{"compound": "Si₃N₄/GaN (polar faces)", "system": "Si atom (bonded to 3 N at 1.76 to 1.85 Å and 1 Si at 2.58 Å; 1.7 Å from the defect's centre; 4.5 Å into the amorphous Si3N4 from the interface at the Ga face (0001) of GaN) at an N vacancy (charge -1; 3.4 Å into the amorphous Si3N4 from the interface at the Ga face (0001) of GaN) in a stack", "method": "r2SCAN ΔSCF on HSE06 geometries", "remark": "atoms' shifts narrowly missed their lab check; one small model of the interface; the frozen core made Si's shifts 12% too large in test molecules", "Si 2p binding energy shift relative to the average inside the defect-free amorphous Si₃N₄ [eV]": -1.91}
{"compound": "SiO2 on 4H-SiC(11-20)", "system": "added Si atom (bonded to 1 C at 1.98 Å and 3 Si at 2.18 to 2.32 Å; 2.0 Å into the 4H-SiC from the interface) at Si on C's site (charge 0; 2.0 Å into the 4H-SiC from the interface) in a stack", "method": "HSE06 ΔSCF", "remark": "atoms' shifts narrowly missed their lab check; one small model of the interface; the frozen core made Si's shifts 12% too large in test molecules", "Si 2p core-level shift (CLS) referenced to the average binding energy inside the 4H-SiC with the defect absent [eV]": -1.74}
{"compound": "silicon", "system": "Pt_Si-Se_Si complex, charge +2, atom: Si with 3 Si at 2.33 to 2.35 Å and 1 Se at 2.46 Å, 2.5 Å from the defect", "method": "HSE06 ΔSCF on r2SCAN geometries", "remark": "such values missed their lab check; one k-point can split like atoms by about 0.3 eV; the frozen core may make Si's shifts 10 to 20% too large", "ΔEB(Si 2p) relative to the perfect crystal [eV]": 1.38}
{"compound": "amorphous SiO₂ film on a monolayer of MoS₂", "system": "Si atom (bonded to 3 O at 1.65 to 1.66 Å and 1 Si at 2.42 Å; 1.4 Å from the defect's centre; 3.3 Å into the amorphous SiO2 from the interface) at an O vacancy (charge 0; 2.7 Å into the amorphous SiO2 from the interface) in a stack", "method": "PBEsol ΔSCF on HSE06+D3(BJ) geometries", "remark": "atoms' shifts narrowly missed their lab check; one small model of the interface; the frozen core made Si's shifts 12% too large in test molecules", "Si 2p core-level shift relative to the same atom in the defect-free structure [eV]": -0.64, "initial-state contribution to the Si 2p core-level shift relative to the same atom without the defect [eV]": -0.21, "contribution of final-state screening to the silicon 2p XPS shift compared with the same atom without the defect [eV]": -0.43}
{"compound": "SiO2 on Si0.5Ge0.5(001) strained to Si", "system": "Si atom (bonded to 3 O at 1.64 to 1.65 Å and 1 Si at 2.63 Å; 1.3 Å from the defect's centre; 3.1 Å into the amorphous SiO2 from the interface) at an O vacancy (charge 0; 3.0 Å into the amorphous SiO2 from the interface) in a stack", "method": "HSE06 ΔSCF", "remark": "atoms' shifts narrowly missed their lab check; one small model of the interface; the alloy is an ordered stand-in; the frozen core made Si's shifts 12% too large in test molecules", "Si 2p core-level shift relative to the same atom in the defect-free structure [eV]": -0.68}
{"compound": "zirconium silicate", "space_group": "I4₁/amd, no. 141", "system": "La_Zr-V_O complex, charge -1, atom: Si with 3 O at 1.67 to 1.69 Å, 1.5 Å from the defect", "method": "PBEsol ΔSCF on r2SCAN geometries", "remark": "such values missed their lab check; the frozen core may make Si's shifts 10 to 20% too large", "ΔEB(Si 2p) relative to the perfect crystal [eV]": -1.37}
{"compound": "layer of (001)-oriented m-HfO₂ with an amorphous SiO₂ underlayer", "system": "Si atom (bonded to 3 O at 1.63 to 1.66 Å and 1 Si at 2.47 Å; 1.4 Å from the defect's centre; 5.7 Å into the amorphous SiO2 from the interface) at an O vacancy (charge 0; 4.9 Å into the amorphous SiO2 from the interface) in a stack", "method": "r2SCAN ΔSCF on HSE06 geometries", "remark": "atoms' shifts narrowly missed their lab check; one small model of the interface; the frozen core made Si's shifts 12% too large in test molecules", "Si 2p binding energy shift relative to the average inside the defect-free amorphous SiO₂ [eV]": -0.48}
{"compound": "SiO₂ on (001)-oriented Si", "system": "Si atom (bonded to 1 S at 2.18 Å and 3 Si at 2.33 to 2.41 Å; bonded to the added S; 0.8 Å into the Si from the interface) at a Si dangling bond (backed by three Si, a model of the Pb1 centre) with added S (charge +1; at the interface) in a stack", "method": "r2SCAN ΔSCF on HSE06 geometries", "remark": "atoms' shifts narrowly missed their lab check; one small model of the interface; the frozen core made Si's shifts 12% too large in test molecules", "Si 2p binding energy minus its mean over interior atoms of the silicon without the defect [eV]": 0.83}